First-principles data

crystal, space group, case, functional, remark, result
beta-PdCu, -, "tin incorporated on the copper sublattice, 1 in 16", r²SCAN, -, unit-cell parameter a 2.998 Å; average bond length at the dopant site (8 nearest neighbors) 2.637 Å; lattice volume change on a per-atom basis 1.815 %
Ba3In2Sn3, No. 63, -, r2SCAN+SOC, doubtful: it includes the strain energy of another functional's geometry, formation energy from the elements -0.70 eV/atom
V2MnBr6, No. 12, "neutral manganese on the vanadium site, 27-atom cell", r2SCAN+rVV10, not the ground state, net μ_spin per cell 35 μ_B; maximum site-projected spin moment 4.618 μ_B
K2SbBr5 (100), No. 5, 11.8 Å film, PBEsol, -, EA 3.75 eV
Sb3Te2S, No. 164, -, LDA, -, calculated occupied-unoccupied gap 0.000 eV
Ca3Pt2Rh2Ge4, Immm, -, HSE12s, -, electronic DOS in a window of about ±0.4 eV centered on the Fermi energy 0.321 states/eV per atom
Ru6Ge2Si, No. 189, -, HISS, -, calculated band-gap energy 0.00 eV
Hg2SiTe4, I-42m, "(101) surface, 5.6 Å film", HISS, doubtful: it includes the strain energy of another functional's geometry, surface energy σ 0.11 J/m²